Computed values

Formula  Space group  System  Functional  Remark  Result
silicon carbide (SiC)  P63mc, no. 186  Ta substituting for Si at the 90° Si-core basal Shockley partial, 4H polytype, Burgers vector 1/3⟨1-100⟩, line along ⟨11-20⟩, glide plane (0001), core structure: glide set, with the double-period reconstruction, one defect per 12.3 Å of line  HSE06 on r2SCAN geometries  the same calculation in r2SCAN missed its lab check in Si  defect–dislocation binding energy at EF = EV + 0.6 eV, positive for attraction 0.95 eV; defect–dislocation binding energy at EF = EV + 2.91 eV, positive for attraction 1.51 eV
silicon (Si)  Fd-3m, no. 227  Au substituting for Si at an undissociated 60° dislocation, Burgers vector 1/2⟨110⟩, line along ⟨110⟩, glide plane (111), core structure: glide set, with a 5/7 ring and its core atoms paired along the line, one defect per 15.4 Å of line  HSE06 on r2SCAN geometries  the same calculation in r2SCAN missed its lab check  defect–dislocation binding energy at EF = EV + 0.23 eV, positive for attraction 2.03 eV; defect–dislocation binding energy at EF = EV + 0.73 eV, positive for attraction 1.68 eV